{"compound": "orthorhombic SrCuO2", "method": "r2SCAN meta-GGA", "volume per atom [Å³/atom]": 13}
{"compound": "intermetallic TaNbCo3Ni3", "space_group": "Amm2", "method": "PET-OMat-S (machine-learned potential)", "volume per atom [Å³/atom]": 12}